orthorhombic PtCu$_{2}$ (space group Cmcm, #63) by PET-OMat-S (machine-learned potential) => lowest optical phonon at the zone centre (negative if imaginary) 94.70 cm⁻¹
orthorhombic AgGa$_{2}$Al$_{5}$ (space group Fmmm, #69) by PBEsol => formation energy 0.01 eV/atom
orthorhombic MnAl (space group Cmcm, #63) by r²SCAN => density 4.744 g/cm³, mean distance to the nearest neighbour 2.537 Å, lattice constant a 2.774 Å, lattice constant b 9.904 Å, lattice constant c 4.174 Å, mean distance from the Al site to its 2 nearest neighbours 2.573 Å [experimental value: MnAl (τ (L1_0), P4/mmm): density = 5.2 g/cm³]
monoclinic Ta$_{3}$NbAs$_{4}$S$_{4}$ (space group Pm, #6) by HSE06 => volume 17.7 Å³/atom
orthorhombic Zr$_{2}$AgGa (space group Pmm2, #25) by PBEsol => lowest optical phonon at the zone centre (negative if imaginary) 62.39 cm⁻¹
rhombohedral CaZn$_{3}$SeTe$_{3}$ (space group R3m, #160), +1.6% biaxial strain in the (0001) plane, other dimensions held by r²SCAN => lowest optical phonon at the zone centre (negative if imaginary) 24.09 cm⁻¹, mean electronic relative permittivity 6.567, long-wavelength refractive index (mean over directions) 2.563
trigonal BaSr$_{2}$Bi$_{2}$ (space group P$\bar{3}$m1, #164), on the lattice of BaSr2Sb2 by r²SCAN (remark: without LO-TO splitting) => highest zone-center phonon 129 cm-1
BaLaCuS2Se (space group Cmcm) by HSE06 => calculated smallest direct gap 2.333 eV
trigonal In$_{2}$NAs (space group P3m1, #156) by HSE06 => density of states within about 0.4 eV of the Fermi level 0.090 states/eV per atom
tetragonal V$_{5}$RhAl$_{2}$ (space group P$\bar{4}$m2, #115) by HISS => density of states within about 0.2 eV of the Fermi level 0.184 states/eV per atom
Ti2NbAl3 (space group Cmmm) by PBEsol => bulk modulus 132 GPa
Fr2Na6Te3Se (space group Fmm2) by r²SCAN => hole mass (harmonic mean over directions) 1.461 m_e
monoclinic MgHg$_{3}$S$_{2}$SeTe (space group Cm, #8) by PBEsol+D3(BJ) (remark: doubtful: it relaxed to a cell whose proportions differ from the given one's by over 8%) => hole mass (harmonic mean over directions) 0.122 m_e, energy of mixing from Hg4S2SeTe and Mg4S2SeTe in the Cm structure -0.204 meV/atom
Ba2AlGa3O8 (space group P1) by r²SCAN (remark: doubtful) => hole mass (harmonic mean over directions) 4.137 m_e
trigonal Ru$_{2}$CuAl$_{3}$ (space group P3m1, #156) by PET-MAD-S 1.6 (machine-learned potential) => formation energy -0.14 eV/atom
orthorhombic V$_{2}$NiSi$_{2}$ (space group Immm, #71) by PBEsol => elastic Debye temperature 640.3 K
hexagonal Ag$_{3}$Al (space group P$\bar{6}$m2, #187) by LDA => volume 15.8 Å³/atom
monoclinic Cu$_{2}$Al$_{2}$SeS$_{3}$ (space group C2, #5) by PET-MAD-S 1.6 (machine-learned potential) => volume 19.1 Å³/atom
Ti4Pt4Si3Ge (space group P-43m) by HSE06 => calculated band gap 1.66 eV
rhombohedral In$_{2}$Ga$_{5}$Sb$_{7}$ (space group R3m, #160) by HSE06 => calculated smallest direct gap 0.289 eV
cubic Ti$_{6}$AlInN$_{2}$ (space group Fm$\bar{3}$m, #225) by HSE06 => volume 14.1 Å³/atom
rhombohedral Pb$_{8}$S$_{3}$SeTe$_{4}$ (space group R$\bar{3}$m, #166) by r²SCAN => hole mass (harmonic mean over directions) 0.136 m_e
monoclinic BiSb$_{3}$S$_{4}$Te$_{2}$ (space group Cm, #8), +2% uniaxial strain along [010], other dimensions held by HISS => calculated band gap 1.07 eV
trigonal SnSeTe (space group P$\bar{3}$m1, #164), -3% biaxial strain in the (0001) plane by LDA => density of states within about 0.2 eV of the Fermi level 0.473 states/eV per atom, mean in-plane stress, positive in tension -0.273 GPa
monoclinic FeV$_{2}$S$_{6}$ (space group C2/m, #12) by rVV10 => volume 17.5 Å³/atom
rhombohedral SnZrCl$_{6}$ (space group R$\bar{3}$, #148), +1.6% uniaxial strain along [0001], other dimensions held by HSE06 => calculated smallest direct gap 3.402 eV, energy relative to the unstrained cell 0.622 meV/atom, uniaxial stress, positive in tension 0.423 GPa
tetragonal Au$_{2}$CuSbS$_{4}$ (space group I$\bar{4}$2m, #121) by r²SCAN => lowest optical phonon at the zone centre (negative if imaginary) -45.98 cm⁻¹
hexagonal VSe (space group P6$_{3}$/mmc, #194), -2% uniaxial strain along [0001] by MACE-MPA-0 (machine-learned potential) (remark: not the ground state; without LO-TO splitting) => highest zone-center phonon 208 cm-1
orthorhombic Sc$_{4}$AsSe$_{3}$ (space group Cmmm, #65), +2% biaxial strain in the (001) plane by vdW-DF2 => density of states within about 0.2 eV of the Fermi level 0.646 states/eV per atom, energy relative to the unstrained cell 6.467 meV/atom, mean in-plane stress, positive in tension 2.417 GPa
NiAs-type MgSe (space group P63/mmc), +2% biaxial strain in the (0001) plane by PBEsol => calculated band gap 2.08 eV [experimental value: unstrained MgSe (zinc blende, F-43m): band gap = 4.05 eV (300 K)]
orthorhombic Ga$_{2}$Al$_{2}$PAs$_{3}$ (space group Fmm2, #42), +1.5% biaxial strain in the (001) plane, other dimensions held by r2SCAN+D4 => static dielectric constant 11.7
orthorhombic BeCdSe$_{2}$ (space group Pmn2$_{1}$, #31) by PBEsol => shear modulus (Hill average) 27.61 GPa, Young's modulus (Hill average) 71.98 GPa, highest zone-centre vibration of the computed cell 517.6 cm⁻¹, Poisson's ratio (Hill average) 0.304, longitudinal speed of sound in a polycrystal 4.284 km/s, transverse speed of sound in a polycrystal 2.275 km/s